Computed values

1. *O3 → *O2 + *O on Ir(211) predosed with oxygen to 9.1 atoms nm⁻², 1.09 nm² cell: harmonic transition-state theory on rev-vdW-DF2 (remark: this method missed its lab check on clean surfaces' barriers; the layer rearranges into a higher form than its reference, and a lower one may exist; the layer has a lower arrangement that the search missed; the search may have missed a lower arrangement of the layer; no saddle, as the path falls straight to the products) log10 of the reverse rate constant in s⁻¹ at 300 °C, per site at unit coverages -9.7